Q: What does WC give for the (010) surface of Cs2SrZn2Se4 (space group C2/m) (8.4 Å film)?
A: The calculated bandgap is 1.47 eV.

Task: estimate the HSE06 result for a P substitutional on O (site 4 of 4) in monoclinic O4TiV (space group P21/m) (substitution level 1/16).
Answer: calculated energy gap between occupied and unoccupied states 2.087 eV, cell spin magnetic moment 3 Bohr magnetons and largest local magnetic moment (spin contribution) 1.015 Bohr magnetons

Q: What does r²SCAN+rVV10 give for an orthorhombic RhScSi3(100) slab (space group Cmmm) (7.8 Å thick film)?
A: The work function Φ is 4.68 eV.

Task: estimate the rVV10 result for a neutral Se vacancy (site 3 of 7) in Hf2Ta2Se7Te (space group Pm) (24-atom cell).
Answer: DOS near EF (about ±0.4 eV) 0.357 states/eV per atom